First-principles data

Within PBE+D3(BJ), SbGaSe2Te [Pm] (+4.5% uniaxial strain along [100], other dimensions held) is found to have a uniaxial tensile stress (negative in compression) of 0.987 GPa.